{"formula": "diamond cubic Si", "sg": "Fd-3m", "case": "Pd on Si's site, charge -1, spin 1/2, about C1 symmetry, nucleus: Si with 3 Si at 2.34 to 2.38 Å and 1 Pd at 2.36 Å, 2.36 Å from the atom with the most spin", "xc": "HSE06 hybrid DFT", "remark": "not the lowest state that a search found; the ground state is unsure", "net spin on the atom (in its Voronoi cell) [electrons]": 0.160, "net s spin on the atom (in its PAW sphere) [electrons]": 0.015, "net p spin on the atom (in its PAW sphere) [electrons]": 0.053, "net d spin on the atom (in its PAW sphere) [electrons]": 0.002}
{"formula": "4H-SiC", "sg": "P63mc", "case": "interstitial O next to interstitial O, 4H polytype, charge +1, spin 1/2, about Cs symmetry, nucleus: C with 1 O at 1.39 Å and 2 Si at 1.81 Å, with the most spin", "xc": "r2SCAN on HSE06 geometries", "remark": "this charge is never the stable one", "net spin on the atom (in its Voronoi cell) [electrons]": 0.708}